With DD-r2SCANH with spin-orbit coupling, we obtain for MgBr2 (magnesium bromide) [P-3m1] a theoretical E_gap of 7.02 eV. In experiments on it, the band gap is 8.2 eV.
Calculations on In2GeSiO6 [P312] with the Bethe-Salpeter equation (on r2SCAN's bands) yield a BSE binding energy of the lowest singlet exciton of 0.296 eV, a splitting between the lowest singlet and the lowest bright exciton of 0.000 meV and an energy difference ΔE between the first non-dark singlet state and the lowest singlet state of 0.000 meV.
With phonons alone in PBEsol, at 300 K, we obtain for SrZnAl2Si [I4mm] an electron λ_mfp(300 K) of 9.2 nm.
With r²SCAN, we obtain for Mg2Rh [I4/mmm] a crystallographic density D_x of 4.97 g/cm^3, an E_hull (compound itself excluded from the hull) of -28 meV per atom, a cohesive energy (E_coh) of 3.38 eV/atom and a total density of states (TDOS) at E_F of 0.30 per eV per atom.
Calculations on BaCuTeF [P4/nmm] with r²SCAN yield a r2SCAN starting-point direct band gap of 1.23 eV. Measurements on it find a band gap of 2.3 eV (P4/nmm, 298 K, bulk).
With scattering in proportion to the density of states in r2SCAN with spin-orbit coupling, we obtain for Li4ThGe2 [R-3m] (temperature: 300) a S (undoped, T = 300 K, τ⁻¹ ∝ DOS) of -9 μV/K.
Calculations on Sc2GeB2 [Cmmm] with isotropic Eliashberg theory in PBEsol yield a T_c (isotropic Migdal–Eliashberg) of 0.6 K.
Calculations on Ba2P2Se6 (barium hexaselenohypodiphosphate) [P2_1/c] with HSE06 yield a theoretical minimum vertical gap between the valence and conduction bands of 3.23 eV.
With r2SCAN with independent particles and HSE06's gap, where absorption reaches 1 per μm, we obtain for AsCl5 (arsenic pentachloride) [Pmmn] (remark: 0.58 eV above the gap) an E(α = 1 μm⁻¹) of 3.33 eV.
Calculations on Lu8Os3O12F24 [P-4m2] with HSE06 yield a theoretical E_gap of 5.18 eV.
Calculations on Mg2Ag2In [R3m] with PBEsol yield a magnetic moment per atom of 0.00 Bohr magnetons per atom.
With Boltzmann equation in PET-MAD, on a structure that the potential relaxed and DFT didn't, we obtain for CsZnSb2 [P2_1/c] (temperature: 300) a coherence fraction κ_C/κ_L at 300 K (MLIP, BTE) of 31 %, a relative weight of the four-phonon channel in the scattering of phonons that carry heat, from MLIP-based Boltzmann transport at 300 K of 26 % and a cutoff MFP giving half of the total lattice thermal conductivity at 300 K by the BTE with a machine-learned force field of 5.1 nm.
Calculations on Rb2PtS [Cmcm] with HSE06 yield an average volume per atom of 30.3 Å3/atom.
With r²SCAN, we obtain for Ca2MgPd2 [C2/m] a magnetic moment per atom of 0.00 Bohr magnetons per atom.
With optB86b-vdW, we obtain for NH4(Cl2)Cl [P4/nmm] a theoretical E_gap of 2.17 eV.
Calculations on NbO2(OCN) [P2_1] with r2SCAN+rVV10 yield a static ε_r of 10.1.
With r2SCAN+rVV10, we obtain for CaAl4O7 [R-3] a magnetic moment per atom of 0.00 Bohr magnetons per atom.
With PBEsol, for the best-conducting or the mean polarisation, we obtain for ZrW2B4 [Immm] (wavelength: 633, thickness: 10) (remark: above a zero of ε1 at 2.92 eV that is too damped to count) an energy ħω_pl of the lowest plasma resonance (highest-conductivity or mean polarisation) of 23.19 eV.
Calculations on BaRu2Ge2 [Fddd] with r²SCAN yield an average volume per atom of 21.6 Å3/atom.
With anisotropic Eliashberg theory in PBEsol, we obtain for Ti2CS [P63/mmc] an anisotropic Eliashberg T_c of 0.0 K.
Calculations on InSnSeCl [Pmn21] with vdW-DF3-opt2 yield a crystallographic density D_x of 5.22 g/cm^3 and an E_hull (compound itself excluded from the hull) of 0 meV per atom.
With r2SCAN+rVV10 with independent particles and HSE06's gap, at long wavelengths, we obtain for InSiTe3 [R-3] (gap: HSE06, wavelength: 589, thickness: 50) a long-wavelength refractive index (IPA) of 3.30 and a zero-frequency birefringence at the independent-particle level of 0.343.
Calculations on RbSbO2 [P21/m] with HSE06+D3 yield an average volume per atom of 20.1 Å3/atom.
With r2SCAN+rVV10, we obtain for MgInN [P-3m1] a formation energy from the elements of -0.42 eV/atom.